Calculated properties

With TASK, we obtain for a C vacancy with 4 N in place of 4 Si beside it near the interface of SiO2 on the polar faces of 4H-SiC (at a depth of 3.8 Å in 4H-SiC, measured from interface 1 between its Si face (0001) and SiO2) (remark: one site in one model; includes a wider rearrangement of the stack; the same calculation in HSE06 missed its lab check) a defect level (+3/+2) above E_V of 4H-SiC of 0.01 eV, a defect level (+2/+1) above E_V of 4H-SiC of 0.66 eV, a defect level (+1/0) above E_V of 4H-SiC of 1.45 eV and a defect level (0/-1) above E_V of 4H-SiC of 2.51 eV.